Computed values

tetragonal CdAg<sub>2</sub>GeTe<sub>4</sub> (space group I-4, tetragonal)
functional: r2SCAN meta-GGA
shear modulus G: 14 GPa
elastic modulus: 38 GPa

TaW7 (space group P4/mmm), partner: MgO(001)
functional: r2SCAN meta-GGA
W<sub>ad</sub> on MgO(001) (r2SCAN): 0.65 J/m^2

orthorhombic cadmium orthosilicate (space group Pnma, orthorhombic), (210)-oriented surface
functional: r2SCAN+rVV10
electron affinity E<sub>ea</sub> calculated with a semilocal XC functional: 4.70 eV
semi-local DFT ionization potential (IP): 6.96 eV

CaMgO2 (space group Pmmn)
functional: r2SCAN+rVV10
magnetization M: 0.00 Bohr magnetons per atom

W11MoO36 (space group Pmmm)
functional: r2SCAN+rVV10
volume per atom: 14.9 Å³ per atom

W2Al (space group P-3m1), (10-10) surface
functional: r2SCAN meta-GGA
E<sub>surf</sub>: 2.74 J/m^2

orthorhombic Pt<sub>3</sub>MoSi<sub>4</sub> (space group Pnma, orthorhombic), (013)-oriented surface
functional: DFT (PBEsol)
E<sub>vac</sub> − E<sub>F</sub>: 4.79 eV

rhombohedral Al<sub>7</sub>Cu<sub>2</sub>Ca<sub>3</sub> (space group R-3m, rhombohedral)
functional: r2SCAN meta-GGA
shear modulus G: 53 GPa
elastic modulus: 128 GPa